Computed values

defect chalcopyrite CdAl2Te4 | r2SCAN | formation energy -0.6 eV atom⁻¹
tetragonal YPd7As2 [#139] | r2SCAN | formation energy -0.6 eV atom⁻¹
Ca3Ga3TaSi2O14 [P321] | r2SCAN | formation energy -2.9 eV atom⁻¹
hexagonal Sc6FeSb2 [#189] | r2SCAN | formation energy -0.6 eV atom⁻¹
rhombohedral Zn3In2Te6 [#146] | r2SCAN+U | formation energy -0.5 eV atom⁻¹
Sc2Ni6C [P4/mmm] | r2SCAN | formation energy -0.3 eV atom⁻¹
monoclinic Ba2TiOF6 [#9] | r2SCAN+U+rVV10 | formation energy -4.0 eV atom⁻¹
hexagonal LiAcBi [#187] | PBEsol | formation energy -0.8 eV atom⁻¹
triclinic W3TeO12 [#1] | r2SCAN | formation energy -2.0 eV atom⁻¹
monoclinic Tl3P11 [#8] | r2SCAN | formation energy 0.0 eV atom⁻¹
orthorhombic Nb3GaN [#63] | r2SCAN | formation energy -0.8 eV atom⁻¹
Zn2SiO4 phase IV | r2SCANh | formation energy -2.3 eV atom⁻¹; vs expt.: Zn2SiO4 (R-3): formation enthalpy = -1636.7 kJ/mol (298 K)